Calculated properties

GFN1-xTB (tight binding) predicts that Si$_{8}$Ge$_{7}$C (No. 6) has a volume of 21.6 Å³ per atom.
DFT-PBEsol gives In$_{2}$B$_{3}$AlAs$_{6}$ (No. 8) a volume of 19.3 Å³ per atom.
PET-MAD-S 1.6 (machine-learned potential) predicts that TaNbC2 (R-3m) has a volume of 11.2 Å³ per atom.
DFT-PBE predicts that Ga$_{3}$AlN$_{4}$ (gallium aluminum nitride) (No. 8) has a volume of 11.5 Å³ per atom.